Computed values

SrMnO<sub>3</sub> in #15; r²SCAN+U; main component V<sub>zz</sub> of the EFG tensor at Sr: 4.88 ×10²¹ V/m²; strontium electric field gradient (EFG) asymmetry parameter: 0.37; Sr quadrupolar coupling constant C<sub>Q</sub> (absolute value): 36.0 MHz; maximum strontium nuclear quadrupole resonance (NQR) frequency: 5.94 MHz; main component V<sub>zz</sub> of the EFG tensor at Mn: -2.59 ×10²¹ V/m²; manganese electric field gradient (EFG) asymmetry parameter: 0.80
Tl<sub>2</sub>InCrBr<sub>6</sub> in #14; r²SCAN+U+rVV10; main component V<sub>zz</sub> of the EFG tensor at Tl: -4.26 ×10²¹ V/m²; thallium electric field gradient (EFG) asymmetry parameter: 0.31; main component V<sub>zz</sub> of the EFG tensor at In: 2.26 ×10²¹ V/m²; indium electric field gradient (EFG) asymmetry parameter: 0.40; In quadrupolar coupling constant C<sub>Q</sub> (absolute value): 42.1 MHz; maximum indium nuclear quadrupole resonance (NQR) frequency: 6.93 MHz
TiNbMn<sub>4</sub> in #160; DFT (r2SCAN); main component V<sub>zz</sub> of the EFG tensor at Ti: -1.31 ×10²¹ V/m²; titanium electric field gradient (EFG) asymmetry parameter: 0.00; Ti quadrupolar coupling constant C<sub>Q</sub> (absolute value): 7.80 MHz; maximum titanium nuclear quadrupole resonance (NQR) frequency: 1.67 MHz; main component V<sub>zz</sub> of the EFG tensor at Nb: -2.21 ×10²¹ V/m²; niobium electric field gradient (EFG) asymmetry parameter: 0.00
Sr<sub>2</sub>AuZn<sub>4</sub>Sn<sub>3</sub> in #115; DFT (r2SCAN); main component V<sub>zz</sub> of the EFG tensor at Sr: -1.99 ×10²¹ V/m²; strontium electric field gradient (EFG) asymmetry parameter: 0.74; Sr quadrupolar coupling constant C<sub>Q</sub> (absolute value): 14.6 MHz; maximum strontium nuclear quadrupole resonance (NQR) frequency: 2.33 MHz